First-principles data

Compound; Symmetry; Functional; Remark; Formation energy per atom [eV atom⁻¹]
W2NbS2Se2Te2; P3m1, no. 156; rev-vdW-DF2; -; -0.56
Lu2Si2S7; C2/m, no. 12; vdW-DF-C09; doubtful: it includes the strain energy of another functional's geometry; -1.24
Cs2GeClBr3; Immm, no. 71; hybrid DFT (HSE06); -; -1.47
Hf8Cr; I4/mmm, no. 139; DFT-PBEsol; -; 0.17
NbRuIr2; P4/mmm; DFT (LDA); doubtful: it includes the strain energy of another functional's geometry; -0.48
Fe2MnPd; Fm-3m, no. 225; revTPSS; doubtful: it includes the strain energy of another functional's geometry; 0.21
BaReF6; R-3; DFT (LDA); doubtful: it includes the strain energy of another functional's geometry; -2.86
ordered Li2Si0.5Ge0.5S3; P1, no. 1; DFT-PBEsol; -; -0.99
ScBr2I; P63/mmc, no. 194; DFT-PBEsol; -; -1.34
MgZn3Cd2S2Se4; Cm, no. 8; DFT-PBEsol; -; -0.75
CsLiZnS2; I-4m2; SCAN+rVV10; -; -1.38
Cs3K2AuBi2; R-3m, no. 166; DFT-PBEsol; -; -0.43
Sc2Cu; I4/mmm, no. 139; AM05; -; -0.13
Au4In2Sn; R-3m, no. 166; vdW-DF-cx; doubtful: it includes the strain energy of another functional's geometry; -0.03
In3P2As; I-4m2, no. 119; AM05; -; -0.21
VWS3Se; R3m, no. 160; r2SCAN+D3(BJ); doubtful: it includes the strain energy of another functional's geometry; -0.97
Ag2CuSiS2Se2; C2, no. 5; DFT (r2SCAN); -; -0.34
ZrTa2Mo2C5; C2/m, no. 12; WC; doubtful: it includes the strain energy of another functional's geometry; -0.51
AgNCO; P-1, no. 2; PBEsol+D3(BJ); -; 0.36
Fe4B3; C2/c, no. 15; r2SCAN+rVV10; doubtful: it includes the strain energy of another functional's geometry; -0.22
ThFe2Si2; I4/mmm, no. 139; DFT (r2SCAN); -; -0.52
AgMg5; I4/mcm; TM; doubtful: it includes the strain energy of another functional's geometry; 0.04
YRh3B2; P6/mmm; SevenNet-0 (machine-learned potential); -; -0.73
Hf2Rh2Zn; Immm; vdW-DF-cx; -; -0.65
In2ZrCl6; P-31m, no. 162; r2SCAN+rVV10; -; -1.62
Cs2LiAgBr2Cl2; Pmm2, no. 25; DFT (LDA); doubtful: it includes the strain energy of another functional's geometry; -1.66
Ca8BiSbTe4Br2; C222, no. 21; hybrid DFT (HSE06); -; -1.65
Li2CuAsS4; I-42m, no. 121; MACE-MPA-0 (machine-learned potential); -; -0.59
Ta2ZnBr6; C2/m, no. 12; SevenNet-l3i5 (machine-learned potential); doubtful: it includes the strain energy of another functional's geometry; -0.77
ordered GaSe0.2S0.8; Immm, no. 71; hybrid DFT (HSE06); -; -0.38
Pd3Sn; Fm-3m, no. 225; BEEF-vdW; -; -0.45
NdTe3; Cmcm, no. 63; r2SCAN+D3(BJ); -; -1.20